Sb/Rh(111) surface alloy with 0.25 ML Sb in the top layer; GGA-PBEsol (remark: the added element's arrangement is assumed); d-band centre of top-layer Rh relative to the Fermi level: -1.83 eV